Simulation summary

We ran DD-PBE0 on CaCl4 (space group P-1) and found that its computed minimum direct band gap is 5.035 eV.
When w-AlN (-0.75% (11-20) biaxial strain) is calculated with PBE0, the computed minimum direct band gap is 6.405 eV. Experiment gives unstrained AlN (adamantine, P63mc) a band gap of 6.2 eV (300 K).
We ran CAM-B3LYP+SOC on LaBiSc2O6 (space group R3) (lattice parameters set to LaBiAl2O6 values) and found that its computed minimum direct band gap is 6.179 eV.
When Y2ScInN4 (space group Cmmm) (under uniaxial strain of -1% in the [010] direction) is calculated with rVV10, the computed minimum direct band gap is 0.839 eV.
When CdHg2In3Sb3O3 (space group Cm) is calculated with r²SCAN+rVV10, the computed minimum direct band gap is 0.388 eV.
We ran r²SCAN0 on HgCdSe2 (space group Cm) and found that its computed minimum direct band gap is 1.459 eV.
We ran DSH on Cu2CdSiS2Se2 (space group Fmm2) (at 2 GPa) and found that its computed minimum direct band gap is 2.456 eV.
When LiZn2GaS4 (space group I-42m) is calculated with WC, the computed minimum direct band gap is 2.571 eV.
When KScS2 (space group R-3m) is calculated with HISS, the computed minimum direct band gap is 4.320 eV.
When SnGeO4 (space group I-4m2) (-0.8% (001) biaxial strain) is calculated with r²SCANh, the computed minimum direct band gap is 3.579 eV.
When LiGaC (space group F-43m) is calculated with WC, the computed minimum direct band gap is 1.667 eV.
We ran mTASK on Ag2AlBS4 (space group I-4) and found that its computed minimum direct band gap is 3.790 eV.
We ran mTASK on BaMg2O3 (space group Immm) (-2.25% biaxial strain in (010), no Poisson relaxation) and found that its computed minimum direct band gap is 5.386 eV.
When ScGaAl2N4 (space group Cmmm) (+1.2% uniaxial strain along [100]) is calculated with TM, the computed minimum direct band gap is 2.297 eV.
When Zn2Hg2SeS3 (space group P1) is calculated with DFT-HSE06, the computed minimum direct band gap is 1.578 eV.
When Ga2Al4P3Bi3 (space group P-4m2) is calculated with M06-2X, the computed minimum direct band gap is 2.675 eV.